formula	symmetry	case	theory	remark	result
Al(CH3CH(CH2)CH3)3 adsorbed on Al-terminated RuAl(100) precovered with 1.9 (EtCp) per nm²	-	surface cell area 1.61 nm²	rev-vdW-DF2	this method missed its lab check on clean surfaces; the layer rearranges into a lower form than its reference; it binds differently on the clean surface	change in adsorbate binding energy from the clean surface (positive = weakened, negative = strengthened) 0.75 eV
free-standing (0001) film of hexagonal La2O3, space group P-3m1, 6 cation layers thick	-	1 scandium in place of lanthanum per 53 Å² cell, second cation layer, clean surfaces, 2×2, Miller indices from a 3.9×3.9×6.1 Å cell	r2SCAN+rVV10	not checked against measurements	mean Sc ECoN 4.9; average Sc bond length 2.111 Å; average Bader effective charge of Sc 2.05 e; average change in the vectors between bonded atoms far from any dopant 0.05 Å
germanium at the Σ13 (320)[001] symmetric tilt boundary of face-centered cubic Cu	-	on the most open Cu site of the GB, 1 solute/0.69 nm²	r²SCAN	this method missed its lab check	E_seg vs. substitutional solute in bulk Cu (E_seg < 0: segregation favored) -0.20 eV
antipolar orthorhombic (Pbca) HfO2 with La on 12.5% of the cation sites and compensating vacancies on 3.12% of the O sites, with the dopants clustered on neighbouring sites	-	relaxed lattice, Hf28La4O62 simulation cell	HSE06 on r2SCAN+rVV10 geometries	not checked against measurements; the polar phase is strongly distorted	relative energy with respect to the ferroelectric Pca2_1 phase -7.8 meV per formula unit
dissociative step HfBr → Hf + Br with all species adsorbed on Hf/N-terminated HfN(100)	-	-	harmonic transition-state theory on RPBE//rev-vdW-DF2	-	log10 of the forward rate constant in s⁻¹ at 200 °C 5.5; log10 of the forward rate constant in s⁻¹ at 300 °C 6.7; log10 of the forward rate constant in s⁻¹ at 400 °C 7.6; log10 of the reverse rate coefficient in s⁻¹ per surface site at 300 °C, for unit coverages of the reacting species 10.4
sapphire (Al2O3)	-	Ca_Al-Cu_i, charge +2, spin 1, about C1 symmetry, nucleus: O with 4 Al at 1.90 to 2.13 Å and 1 Cu at 1.92 Å, 1.92 Å from the atom with the most spin	PBEsol on HSE06 geometries	the sign means little, as η is near 1	electric quadrupole interaction constant eQV_zz/h of O-17 -3.37 MHz
solid Pd(C11H5F6N2)(acac) (C11H5F6N2 has SMILES FC(F)(F)c1cc(C(F)(F)F)c(-c2ccccn2)[n-]1)	-	crystal of discrete molecules packed in P-1, 2 f.u. in the primitive cell	rev-vdW-DF2	this method missed its lab check on differences between like compounds; melting and decomposition are ignored; this method overstates metal-organics' vapor pressures, on average over tenfold; this functional's sublimation energies depend on the pseudopotentials	log10(p_vap/Pa) at 25 °C -7.6; log10(p_vap/Pa) at 150 °C -0.1; log10(p_vap/Pa) at 200 °C 1.8; log10(p_vap/Pa) at 250 °C 3.2; temperature for a sublimation pressure of 1 Torr 485 K
amorphous In-Ga mixed oxide with a molar In-to-Ga ratio of 1:2	-	O atom (neighbours Ga at 2.02 Å (which has 4 O), In at 2.10 Å (5 O), Ga at 2.20 Å (5 O), In at 2.23 Å (5 O); 2.4 Å from the defect) at an O vacancy (charge 0; the missing O was bonded to 3 In and 1 Ga; nearest metals Ga at 1.8 Å, In at 2.0 Å, In at 2.0 Å, In at 2.8 Å and In at 3.6 Å)	LAK with a full core hole on r2SCAN geometries	such values missed their lab check; a learned potential made the glass	O K-edge NEXAFS onset shift referenced to the same atom without the defect -0.45 eV; O K-edge XAS centroid shift vs. the same atom in the defect-free structure -0.35 eV
Si–Si bond breaking by F⁻ attack on SiH(SiH3)2-SiH3 in water (cluster model for Si)	-	plus 4 explicit H2O, etchant conc. 1 M, proceeding associatively	ωB97M-V/C-PCM//B3LYP-D4	this method missed its lab check	relative Gibbs energy of the pre-reactive complex (25 °C, separated reactants as zero) 32.3 kJ mol⁻¹; Gibbs energy of activation Δ‡G for TS1 measured from the isolated reactants (formation of the Si-F bond, 25 °C) 61.1 kJ mol⁻¹; ΔG for forming the first intermediate, an adduct, from the separate reactants at 25 °C 54.0 kJ mol⁻¹; relative Gibbs energy ΔG of INT2 (bond cleaved, incoming group bound to the central atom, 25 °C, separated reactants as zero) 98.2 kJ mol⁻¹; G_rel of intermediate 3 (bond cleaved, new substituent on the central atom, 25 °C, zero at isolated reactants) 95.6 kJ mol⁻¹; G_rel of the 4th TS (H transfer, 25 °C, zero at separated reactants) 97.0 kJ mol⁻¹
amorphous In-Zn mixed oxide with a molar In-to-Zn ratio of 1:3	-	O atom (bonded to 2 In and 2 Zn; 3.32 Å from the defect) at interstitial H (charge -1; as a hydroxyl; nearest metals Zn at 2.3 Å, Zn at 2.4 Å, Zn at 2.4 Å, In at 2.7 Å and Zn at 2.8 Å)	r²SCAN	such values missed their lab check; a learned potential made the glass; it may ionize in a larger cell; metals trap two of the electrons, and in HSE06 such forms are almost never as stable as charge +1; includes a lasting rearrangement of the glass	C_Q(¹⁷O) 2.31 MHz; EFG asymmetry parameter η 0.41
hydroxylated m-HfO2(-111) with 2.3 terminal and 2.3 bridging OH groups per nm²	-	band of the rock of CH3 bonded to Si (the higher in wavenumber of 2 such; 3 modes per cell) at the reacting site after the step O-H* + SiMe3(NMe2) → O-SiMe3* + HNMe2, cell area 1.3 nm²	r2SCAN+rVV10	such values missed their lab check in r2SCAN+rVV10; the product may have lower forms	lowest harmonic frequency in the band 833 cm⁻¹; harmonic vibrational frequency of the band's highest mode 849 cm⁻¹
gas-phase dissociation BCl2(hfac)⁻ → BCl2 + hfac⁻	-	hfac: hexafluoroacetylacetonato	ωB97M-V//ωB97X-D3(BJ)	not checked against measurements	D(0 K) 4.59 eV
Ru(0001) fully covered with fcc-site H	-	O atom (bonded to S) of intact adsorbed SO2, θ = 0.99 nm⁻²	RPBE ΔSCF on r2SCAN+rVV10 geometries	a bond of the surface opens	BE(O 1s) relative to the Fermi edge with single-line experimental calibration 530.08 eV
Os2Al3	I4/mmm, tetragonal	freestanding 0.67 nm (101) film, 11 atomic planes thick, aluminum outermost on each side, initially 0.59 Å from the aluminum plane beneath, conduction along [010] at 300 K	RPBE on rescaled r2SCAN geometries	not checked against measurements	width-normalized ballistic conductance 5.06 G₀/nm; ballistic conductance per unit area 0.580 ×10¹⁵ S/m²; (G_bal/A)/(G_bal/A)_bulk 1.08; relative conductivity σ/σ_bulk (constant-τ approximation, same τ for both) 0.587
amorphous In-Ga-Zn-O (In:Ga:Zn = 1:3:2)	-	O atom (bonded to 1 In, 1 Ga and 1 Zn at 1.83 to 2.14 Å), non-defective cell, melt-quench realization 6	r²SCAN	such values missed their lab check; a learned potential made the glass	C_Q(¹⁷O) 4.91 MHz; EFG asymmetry parameter η 0.35
quartz-type GeO2	-	Al_Ge-F_O, charge +1, spin 1/2, about C1 symmetry, nucleus: Ge with 4 O at 1.73 to 1.75 Å, 4.03 Å from the atom with the most spin	DD-PBE0 on HSE06 geometries	HSE06, which gave the structure, may spread the hole too far; the isotropic part lacks core polarization	isotropic hyperfine coupling A_iso of the ⁷³Ge nucleus 1.72 MHz; b(⁷³Ge) (hyperfine tensor with A∥ = a + 2b) -0.08 MHz
LiIr3	Imm2, orthorhombic	-	r2SCAN + Boltzmann transport	this method missed its lab check	ρa(673 K), phonon-limited 21.6 uOhm cm; b-axis phonon-limited resistivity at 673 K 55.4 uOhm cm; phonon-limited electrical resistivity along c at 673 K 40.7 uOhm cm; ρph,avg at 673 K (average over directions) 33.7 uOhm cm
amorphous In-Ga mixed oxide with a molar In-to-Ga ratio of 2:1	-	O atom (bonded to 3 In and 1 Ga; 2.96 Å from the defect) at an O vacancy holding one H (charge +1; as H on metal; the missing O was bonded to 4 In; nearest metals In at 2.0 Å, In at 2.2 Å, In at 2.3 Å, In at 2.6 Å and In at 3.6 Å)	r²SCAN	such values missed their lab check; a learned potential made the glass	C_Q(¹⁷O) 2.06 MHz; EFG asymmetry parameter η 0.59
BaF2(111) facet	-	ligand transfer F* + AlCl(CH3)2 → CH3* + AlFCl(CH3), which hands CH3 to a top Ba atom (originally bonded to 7 F), 1.48 nm² surface cell	r2SCAN+rVV10	-	net Bader charge on the reacting F atom at the saddle point -0.90 e; net Bader charge on the reacting Al atom at the saddle point 2.44 e; net Bader charge on the reacting C atom at the saddle point -0.46 e
the reaction Ni(CH2CHCH2)2* → Ni(CH2CHCH2)(CH2CHCH)* + H* on Si-terminated NiSi2(111) precovered with 5.2 CH2CHCH2 per nm²	-	1.15 nm² cell	r2SCAN+rVV10//rev-vdW-DF2	the same calculation in rev-vdW-DF2 missed its lab check on clean surfaces' barriers; the surface itself rearranges; it may split as it lands; the layer has a lower arrangement that the search missed; the layer rearranges into a higher form than its reference, and a lower one may exist; the search may have missed a lower arrangement of the layer	activation barrier relative to the adsorbed reactant 1.63 eV
N vacancy close to the GaN(0001)/HfO2 interface	-	1.5 Å into GaN from interface 1, Ga-polarity (0001) face of GaN touching HfO2, 4 bonds to Ga	TASK	one site in one model; not converged with the cell's size; the same calculation in HSE06 missed its lab check	effective electron correlation energy, U_eff, of the defect in charge state -1 1.41 eV; effective electron correlation energy, U_eff, of the defect in charge state -2 -0.21 eV
TiN(111), with a full layer of NH in the places of the next N	-	one impact of a neutral 25 eV Ar atom, normally incident, straight-line path 1.44 Å from one H at a height of 1.0 Å above the top and 1.54 Å from a second H at a height of 1.0 Å above the top, Ts = 0 K, depth positive into the host from its highest atom, negative above	r2SCAN molecular dynamics	one trajectory, not a mean	E_kin,proj(t = 65.3 fs) 0.97 eV; E_kin,proj(t = 107.3 fs) 2.87 eV; E_kin,proj(t = 123.8 fs) 3.38 eV; E_kin,proj(t = 138.8 fs) 3.70 eV; E_kin,proj(t = 168.3 fs) 3.79 eV
diffusion of the Ti vacancy along the (113) twin boundary in C54 TiSi2	-	cell setting with a < b < c	r²SCAN	not checked against measurements; may depend on the cell's width	migration energy in the plane, orthogonal to [1-10] 2.60 eV; minimum migration barrier over directions, relative to the bulk value -1.29 eV; migration barrier in the easiest direction minus the bulk's, plus the segregation energy -2.89 eV
Sc,F-codoped polar orthorhombic Hf0.5Zr0.5O2 (Pca2₁) with Sc on 3.12% of cation sites and F on 1.56% of anion sites	-	fully relaxed at zero stress, one Zr16Hf15ScO63F special quasirandom structure, uniform switching path that exchanges the polar and spacer layers	r2SCAN+rVV10	this method missed its lab check; another path to the same state is lower; real films switch at far lower fields	intrinsic coercive field from the maximum slope of the switching path, forward 17.5 MV/cm; theoretical intrinsic coercivity from the steepest slope of the polarization-reversal path, backward 15.5 MV/cm